DFT results

r2SCAN+rVV10 gives a loss peak (mostly the O-C stretch of CH3 bonded to O; the lower in wavenumber of 2 such) in the infrared difference spectrum (after less before, reacting groups only, field normal to the surface, 20 cm-1 line width) of the step O-H* + O-Hf(OMe)3* → (O)2Hf(OMe)2* + MeOH (earlier: Hf(OMe)4 monomer binds at O-H and loses OMe as MeOH) on OH-terminated amorphous SiO2 (4.1 OH nm⁻²) (1.5 nm² supercell) (remark: such values missed their lab check in r2SCAN+rVV10; one small patch, and a learned potential made the glass; the product may have lower forms) a harmonic wavenumber of 1037 cm-1.